First-principles data

## amorphous Ga-Zn-O with Ga:Zn = 1:2, O atom (bonded to 1 Ga and 2 Zn; to 1 Ga and 3 Zn without the defect; 1.98 Å from the defect) at interstitial H (charge -1; as a hydroxyl; nearest metals Zn at 2.5 Å, Ga at 2.5 Å, Zn at 2.6 Å, Zn at 2.7 Å and Zn at 3.0 Å)
HSE06 on r²SCAN geometries results
remark: such values missed their lab check; a learned potential made the glass; metals trap two of the electrons, and in HSE06 such forms are almost never as stable as charge +1; includes a lasting rearrangement of the glass
¹⁷O quadrupolar coupling constant C_Q: 4.69 MHz

## amorphous In-Zn oxide (In:Zn = 1:2), O atom (bonded to 4 Zn at 1.94 to 2.25 Å), defect-free, quenched sample 4
r2SCAN results
remark: such values missed their lab check; a learned potential made the glass
¹⁷O quadrupolar coupling constant C_Q: 2.37 MHz
electric-field-gradient (EFG) asymmetry η: 0.65

## amorphous Ga-Zn-O with Ga:Zn = 1:1, O atom (bonded to 1 Ga and 2 Zn; 3.64 Å from the defect) at an O vacancy (charge +2; the missing O was bonded to 3 Ga; nearest metals Ga at 1.8 Å, Ga at 2.2 Å, Ga at 2.5 Å, Zn at 2.9 Å and Zn at 3.8 Å)
HSE06 on r²SCAN geometries results
remark: such values missed their lab check; a learned potential made the glass; includes a lasting rearrangement of the glass
¹⁷O quadrupolar coupling constant C_Q: 5.76 MHz

## amorphous In-Ga-O with In:Ga = 3:1, O atom (bonded to 3 In and 1 Ga; to 2 In and 1 Ga without the defect; 2.61 Å from the defect) at an O vacancy holding two H (charge 0; as two H on metals; the missing O was bonded to 3 In and 1 Ga; nearest metals Ga at 2.1 Å, In at 2.2 Å, In at 2.2 Å, In at 2.3 Å and In at 3.6 Å)
r2SCAN results
remark: such values missed their lab check; a learned potential made the glass
¹⁷O quadrupolar coupling constant C_Q: 3.23 MHz
electric-field-gradient (EFG) asymmetry η: 0.70

## amorphous In-Ga-O with In:Ga = 2:1, O atom (bonded to 3 In and 1 Ga; 2.68 Å from the defect) at interstitial H (charge -1; as H on metal; nearest metals In at 1.8 Å, In at 1.8 Å, Ga at 3.0 Å, Ga at 3.1 Å and In at 3.3 Å)
HSE06 on r²SCAN geometries results
remark: such values missed their lab check; a learned potential made the glass; usually not the lowest form at this charge
¹⁷O quadrupolar coupling constant C_Q: -2.47 MHz

## a-In–Ga–Zn–O with cation ratio In:Ga:Zn = 1:4:1, O atom (bonded to 3 Ga at 1.90 to 1.94 Å), defect-free quenched configuration #7
r2SCAN results
remark: such values missed their lab check; a learned potential made the glass
¹⁷O quadrupolar coupling constant C_Q: 5.56 MHz
electric-field-gradient (EFG) asymmetry η: 0.33

## amorphous In-Zn oxide (In:Zn = 2:1), O atom (bonded to 1 In and 2 Zn; to 2 In and 2 Zn without the defect; 2.59 Å from the defect) at an O vacancy (charge +2; the missing O was bonded to 3 In and 1 Zn; nearest metals In at 2.3 Å, Zn at 2.4 Å, In at 2.7 Å, In at 2.8 Å and In at 3.0 Å)
LAK on r²SCAN geometries results
remark: such values missed their lab check; a learned potential made the glass; includes a lasting rearrangement of the glass
¹⁷O quadrupolar coupling constant C_Q: 3.35 MHz

## a-In–Ga–Zn–O with cation ratio In:Ga:Zn = 10:1:1, O atom (neighbours In at 2.05 Å (which has 5 O), In at 2.09 Å (6 O), In at 2.10 Å (4 O); 2.18 Å from the defect) at an O vacancy (charge +2; the missing O was bonded to 4 In; nearest metals In at 2.2 Å, In at 2.4 Å, In at 2.7 Å, In at 2.8 Å and In at 3.5 Å)
r2SCAN results
remark: such values missed their lab check; a learned potential made the glass
¹⁷O quadrupolar coupling constant C_Q: 6.36 MHz
electric-field-gradient (EFG) asymmetry η: 0.41

## a-In–Ga–Zn–O with cation ratio In:Ga:Zn = 3:2:1, O atom (bonded to 4 In at 2.05 to 2.39 Å), defect-free quenched configuration #7
r2SCAN results
remark: such values missed their lab check; a learned potential made the glass
¹⁷O quadrupolar coupling constant C_Q: -2.95 MHz
electric-field-gradient (EFG) asymmetry η: 0.44

## amorphous In-Zn-O with In:Zn = 1:5, O atom (bonded to 1 In and 2 Zn; 3.62 Å from the defect) at an O vacancy holding one H (charge -1; as H on metal; the missing O was bonded to 4 Zn; nearest metals Zn at 1.7 Å, Zn at 1.8 Å, Zn at 1.9 Å, Zn at 2.1 Å and Zn at 3.2 Å)
HSE06 on r²SCAN geometries results
remark: such values missed their lab check; a learned potential made the glass; it may ionize in a larger cell; metals trap two of the electrons, and in HSE06 such forms are almost never as stable as charge +1
¹⁷O quadrupolar coupling constant C_Q: -4.30 MHz

## amorphous-phase Ga2O3, O atom (bonded to 3 Ga; 2.68 Å from the defect) at interstitial H (charge -1; as a hydroxyl; nearest metals Ga at 2.4 Å, Ga at 2.4 Å, Ga at 2.6 Å, Ga at 2.6 Å and Ga at 2.6 Å)
HSE06 on r²SCAN geometries results
remark: such values missed their lab check; a learned potential made the glass; metals trap two of the electrons; includes a lasting rearrangement of the glass
¹⁷O quadrupolar coupling constant C_Q: 5.23 MHz

## amorphous In-Ga-O with In:Ga = 1:1, O atom (bonded to 2 In and 1 Ga; 3.08 Å from the defect) at interstitial H (charge +1; as a hydroxyl; nearest metals Ga at 2.4 Å, In at 2.6 Å, In at 2.6 Å, In at 2.7 Å and In at 2.9 Å)
LAK on r²SCAN geometries results
remark: such values missed their lab check; a learned potential made the glass
¹⁷O quadrupolar coupling constant C_Q: 5.71 MHz

## a-In–Ga–Zn–O with cation ratio In:Ga:Zn = 1:3:6, O atom (bonded to 1 Ga and 3 Zn; 3.61 Å from the defect) at an O vacancy with one H 2.9 Å away (charge -1; as H on metal; the missing O was bonded to 1 Ga and 2 Zn; the metals nearest to the vacant site are Ga at 1.5 Å, Zn at 1.7 Å, Zn at 1.8 Å, Zn at 2.7 Å and Ga at 3.3 Å)
LAK on r²SCAN geometries results
remark: such values missed their lab check; a learned potential made the glass; metals trap two of the electrons, and in HSE06 such forms are almost never as stable as charge +1; the sign means little, as η is near 1
¹⁷O quadrupolar coupling constant C_Q: 1.22 MHz

## a-In–Ga–Zn–O with cation ratio In:Ga:Zn = 2:1:2, O atom (bonded to 3 In; 2.56 Å from the defect) at interstitial H (charge -1; as H on metal; nearest metals Zn at 1.7 Å, Zn at 1.7 Å, In at 3.2 Å, In at 3.2 Å and Zn at 3.5 Å)
r2SCAN results
remark: such values missed their lab check; a learned potential made the glass; usually not the lowest form at this charge
¹⁷O quadrupolar coupling constant C_Q: 5.70 MHz
electric-field-gradient (EFG) asymmetry η: 0.14

## low-density amorphous InGaZnO4 (5.53 g/cm³), O atom (bonded to 2 In and 1 Ga; 3.38 Å from the defect) at an O vacancy holding two H (charge 0; as two H on metals; the missing O was bonded to 3 In and 1 Ga; nearest metals Ga at 1.9 Å, In at 2.3 Å, In at 2.4 Å, In at 2.8 Å and Zn at 3.3 Å)
HSE06 on r²SCAN geometries results
remark: such values missed their lab check; a learned potential made the glass; includes a lasting rearrangement of the glass
¹⁷O quadrupolar coupling constant C_Q: 5.27 MHz

## amorphous-phase In2O3, O atom (bonded to 4 In; 3.31 Å from the defect) at interstitial H (charge -1; as a hydroxyl; nearest metals In at 2.5 Å, In at 2.6 Å, In at 2.6 Å, In at 2.7 Å and In at 3.0 Å)
LAK on r²SCAN geometries results
remark: such values missed their lab check; a learned potential made the glass; it may ionize in a larger cell; metals trap two of the electrons, and in HSE06 such forms are almost never as stable as charge +1; includes a lasting rearrangement of the glass
¹⁷O quadrupolar coupling constant C_Q: 2.79 MHz

## a-In–Ga–Zn–O with cation ratio In:Ga:Zn = 5:1:6, O atom (bonded to 2 In and 1 Zn; 2.77 Å from the defect) at interstitial H (charge -1; as H on metal; nearest metals Zn at 1.6 Å, In at 2.0 Å, In at 3.3 Å, In at 3.3 Å and Zn at 3.4 Å)
HSE06 on r²SCAN geometries results
remark: such values missed their lab check; a learned potential made the glass; usually not the lowest form at this charge
¹⁷O quadrupolar coupling constant C_Q: -4.76 MHz

## amorphous In-Ga-O with In:Ga = 1:2, O atom (bonded to 1 In and 2 Ga; 3.45 Å from the defect) at interstitial H (charge -1; as H on metal; nearest metals Ga at 1.7 Å, In at 1.9 Å, Ga at 3.0 Å, Ga at 3.3 Å and In at 3.3 Å)
LAK on r²SCAN geometries results
remark: such values missed their lab check; a learned potential made the glass; usually not the lowest form at this charge
¹⁷O quadrupolar coupling constant C_Q: 3.84 MHz

## amorphous In-Ga oxide (In:Ga = 1:5), O atom (bonded to 1 In and 2 Ga; 1.76 Å from the defect) at interstitial H (charge +1; as a hydroxyl; nearest metals Ga at 2.3 Å, Ga at 2.5 Å, Ga at 2.7 Å, In at 2.9 Å and In at 3.1 Å)
HSE06 on r²SCAN geometries results
remark: such values missed their lab check; a learned potential made the glass
¹⁷O quadrupolar coupling constant C_Q: 4.30 MHz

## amorphous Ga-Zn oxide (Ga:Zn = 2:1), O atom (bonded to 2 Ga and 1 Zn at 1.80 to 2.00 Å), defect-free, quenched sample 3
HSE06 on r²SCAN geometries results
remark: such values missed their lab check; a learned potential made the glass
¹⁷O quadrupolar coupling constant C_Q: 6.11 MHz

## amorphous In-Ga-Zn oxide (In:Ga:Zn = 1:2:1), O atom (bonded to 2 Ga and 2 Zn at 1.93 to 2.16 Å), defect-free, quenched sample 5
r2SCAN results
remark: such values missed their lab check; a learned potential made the glass
¹⁷O quadrupolar coupling constant C_Q: -1.15 MHz
electric-field-gradient (EFG) asymmetry η: 0.80

## amorphous In-Zn oxide (In:Zn = 1:1), O atom (bonded to 4 In; 3.13 Å from the defect) at an O vacancy (charge 0; the missing O was bonded to 3 In; nearest metals In at 2.0 Å, In at 2.3 Å, In at 2.6 Å, Zn at 3.2 Å and Zn at 3.3 Å)
HSE06 on r²SCAN geometries results
remark: such values missed their lab check; a learned potential made the glass; it may ionize in a larger cell
¹⁷O quadrupolar coupling constant C_Q: -3.04 MHz

## a-In–Ga–Zn–O with cation ratio In:Ga:Zn = 2:1:3, O atom (bonded to 2 In, 1 Ga and 1 Zn; to 1 In, 1 Ga and 1 Zn without the defect; 2.48 Å from the defect) at interstitial H (charge -1; as H on metal; nearest metals In at 1.8 Å, Zn at 2.4 Å, Zn at 2.5 Å, In at 2.8 Å and Zn at 3.0 Å)
LAK on r²SCAN geometries results
remark: such values missed their lab check; a learned potential made the glass; usually not the lowest form at this charge
¹⁷O quadrupolar coupling constant C_Q: -4.86 MHz

## a-In–Ga–Zn–O with cation ratio In:Ga:Zn = 1:1:4, O atom (bonded to 1 In, 1 Ga and 1 Zn; 3.57 Å from the defect) at an O vacancy (charge +2; the missing O was bonded to 1 In and 2 Zn; nearest metals Zn at 1.9 Å, Zn at 2.2 Å, Zn at 2.6 Å, In at 3.0 Å and In at 3.4 Å)
r2SCAN results
remark: such values missed their lab check; a learned potential made the glass
¹⁷O quadrupolar coupling constant C_Q: 4.09 MHz
electric-field-gradient (EFG) asymmetry η: 0.31

## a-In–Ga–Zn–O with cation ratio In:Ga:Zn = 3:1:1, O atom (bonded to 3 In and 1 Ga; 3.96 Å from the defect) at an O vacancy holding two H (charge +2; as one H on metal and a hydroxyl; the missing O was bonded to 2 In and 1 Ga; nearest metals Ga at 1.7 Å, In at 2.3 Å, In at 2.9 Å, In at 3.3 Å and Zn at 3.4 Å)
r2SCAN results
remark: such values missed their lab check; a learned potential made the glass; includes a lasting rearrangement of the glass
¹⁷O quadrupolar coupling constant C_Q: -2.43 MHz
electric-field-gradient (EFG) asymmetry η: 0.53

## amorphous In-Ga-Zn oxide (In:Ga:Zn = 2:3:1), O atom (neighbours Ga at 1.88 Å (which has 4 O), Zn at 2.09 Å (4 O), In at 2.21 Å (5 O), Ga at 2.23 Å (5 O); 2.1 Å from the defect) at an O vacancy (charge +2; the missing O was bonded to 1 In and 2 Ga; nearest metals In at 2.0 Å, Ga at 2.3 Å, Ga at 2.5 Å, Ga at 3.5 Å and Ga at 3.7 Å)
HSE06 on r²SCAN geometries results
remark: such values missed their lab check; a learned potential made the glass; includes a lasting rearrangement of the glass
¹⁷O quadrupolar coupling constant C_Q: 2.34 MHz
electric-field-gradient (EFG) asymmetry η: 0.22

## a-In–Ga–Zn–O with cation ratio In:Ga:Zn = 1:3:2, O atom (bonded to 1 In, 1 Ga and 1 Zn; 3.56 Å from the defect) at an O vacancy (charge 0; the missing O was bonded to 2 Ga and 1 Zn; nearest metals Ga at 1.7 Å, Ga at 1.7 Å, Zn at 2.8 Å, Ga at 3.2 Å and Ga at 3.3 Å)
r2SCAN results
remark: such values missed their lab check; a learned potential made the glass
¹⁷O quadrupolar coupling constant C_Q: 4.75 MHz
electric-field-gradient (EFG) asymmetry η: 0.73

## a-In–Ga–Zn–O with cation ratio In:Ga:Zn = 5:1:3, O atom (bonded to 1 Ga and 3 Zn; 2.76 Å from the defect) at an O vacancy (charge 0; the missing O was bonded to 1 In, 1 Ga and 1 Zn; nearest metals Ga at 1.4 Å, Zn at 1.6 Å, In at 2.1 Å, Zn at 3.3 Å and Zn at 3.4 Å)
LAK on r²SCAN geometries results
remark: such values missed their lab check; a learned potential made the glass
¹⁷O quadrupolar coupling constant C_Q: -3.38 MHz

## amorphous In-Zn-O with In:Zn = 5:1, O atom (bonded to 3 In; 2.57 Å from the defect) at interstitial H (charge -1; as H on metal; nearest metals In at 1.9 Å, In at 1.9 Å, In at 2.3 Å, In at 3.0 Å and Zn at 3.6 Å)
HSE06 on r²SCAN geometries results
remark: such values missed their lab check; a learned potential made the glass; usually not the lowest form at this charge
¹⁷O quadrupolar coupling constant C_Q: 4.74 MHz

## a-In–Ga–Zn–O with cation ratio In:Ga:Zn = 4:2:3, O atom (neighbours Ga at 1.91 Å (which has 4 O), Zn at 2.00 Å (3 O), In at 2.13 Å (5 O); 2.35 Å from the defect) at an O vacancy with one H 3.7 Å away (charge -1; as H on metal; the missing O was bonded to 1 In, 1 Ga and 2 Zn; the metals nearest to the vacant site are Zn at 1.6 Å, In at 2.0 Å, In at 2.2 Å, Zn at 2.3 Å and Ga at 3.0 Å)
HSE06 on r²SCAN geometries results
remark: such values missed their lab check; a learned potential made the glass; it may ionize in a larger cell; metals trap two of the electrons, and in HSE06 such forms are almost never as stable as charge +1
¹⁷O quadrupolar coupling constant C_Q: 5.15 MHz
electric-field-gradient (EFG) asymmetry η: 0.68

## amorphous Ga-Zn-O with Ga:Zn = 1:5, O atom (bonded to 1 Ga and 3 Zn at 1.88 to 2.02 Å), defect-free quenched configuration #7
HSE06 on r²SCAN geometries results
remark: such values missed their lab check; a learned potential made the glass
¹⁷O quadrupolar coupling constant C_Q: -3.48 MHz

## a-In–Ga–Zn–O with cation ratio In:Ga:Zn = 2:1:1, O atom (bonded to 3 In and 1 Zn; 3.66 Å from the defect) at an O vacancy with one H 2.1 Å away (charge -1; as H on metal; the missing O was bonded to 2 In and 1 Ga; the metals nearest to the vacant site are Ga at 1.5 Å, In at 1.7 Å, In at 2.3 Å, Ga at 3.8 Å and In at 3.9 Å)
LAK on r²SCAN geometries results
remark: such values missed their lab check; a learned potential made the glass; metals trap two of the electrons, and in HSE06 such forms are almost never as stable as charge +1; the sign means little, as η is near 1
¹⁷O quadrupolar coupling constant C_Q: -2.88 MHz